DFT results

With r²SCAN, we obtain for RbAc2CuTeSe3 (Cc, #9) a volume per atom of 30 Å^3/atom.